Calculated properties

crystal	symmetry	case	functional	remark	result	lab value
HgSO4	F-43m, No. 216	-	DFT-r2SCAN	-	directionally averaged hole effective mass (harmonic mean) 5.896 m₀	-
Mg3ZnO4	Pm-3m	-4.5% uniaxial strain along [111]	DFT (LDA)	doubtful	directionally averaged hole effective mass (harmonic mean) 0.799 m₀	-
PbZrO2Se	P4mm, No. 99	+2% isotropic strain within the (100) plane	DFT (LDA)	-	directionally averaged hole effective mass (harmonic mean) 0.540 m₀; strain-induced change in total energy 6.904 meV per atom; mean in-plane stress σ∥ (positive = tensile) 3.002 GPa	-
β-quartz SiO2	-	-	DFT-PBE	doubtful	directionally averaged hole effective mass (harmonic mean) 2.696 m₀	-
GaIn2N3	Cmcm, No. 63	-	r2SCAN+rVV10	-	directionally averaged hole effective mass (harmonic mean) 0.214 m₀	-
scrutinyite-type SnO2	-	-	DFT-PBE	doubtful	directionally averaged hole effective mass (harmonic mean) 2.371 m₀	-
GaAlSb2	Cm	-	vdW-DF-cx	-	directionally averaged hole effective mass (harmonic mean) 0.097 m₀	-
ordered Hf0.5Zr0.5O2	P21, No. 4	+2.4% isotropic strain within the (010) plane	DFT-PBEsol	doubtful	directionally averaged hole effective mass (harmonic mean) 2.721 m₀	-
Si6GeC5	P31m, No. 157	[11-20] axis strained by +3%, remaining dimensions unchanged	DFT-r2SCAN	-	directionally averaged hole effective mass (harmonic mean) 0.510 m₀; uniaxial stress σ (positive in tension) 11.85 GPa	-
zincblende GaP	-	-	DFT-PBE	-	directionally averaged hole effective mass (harmonic mean) 0.191 m₀; Voigt–Reuss–Hill shear modulus 49.08 GPa; Young's modulus E in the Hill approximation 122.0 GPa; elastic stiffness coefficient c11 125.1 GPa; elastic stiffness coefficient c12 55.85 GPa; elastic stiffness coefficient c44 62.00 GPa	hole mass 0.6 m_e (weighted average), shear modulus 58 GPa (zincblende, isotropic polycrystal average), Young's modulus 142 GPa, C11 141 GPa, C12 62.53 GPa (single crystal, 300 K), C44 70.33 GPa (single crystal, 300 K)
RbMg4ScAs4	P2/m, No. 10	+2% isotropic strain within the (001) plane	DFT-PBE	-	directionally averaged hole effective mass (harmonic mean) 0.227 m₀	-
ScInN2	P4/mmm	-	DFT-PBE	doubtful	directionally averaged hole effective mass (harmonic mean) 0.545 m₀	-
rhombohedral BiAlO3	R3c	+2.4% uniaxial strain along [0001], other dimensions held	vdW-DF2	-	directionally averaged hole effective mass (harmonic mean) 2.027 m₀	-
Si3GeN4SeO	P1	+1.5% biaxial strain in the (100) plane, other dimensions held	DFT-r2SCAN	doubtful	directionally averaged hole effective mass (harmonic mean) 3.511 m₀	-
ordered Ge0.5Si0.5O2	Imm2, No. 44	at 5 gigapascals	GLLB-SC	doubtful	directionally averaged hole effective mass (harmonic mean) 2.326 m₀	-
GaBN2	P-6m2, No. 187	-	vdW-DF-cx	-	directionally averaged hole effective mass (harmonic mean) 0.546 m₀	-